When HfZr2B2 (C2/m) is calculated with PET-OMAD-S (machine-learned potential), the highest zone-centre vibration of the computed cell is 537.5 cm⁻¹.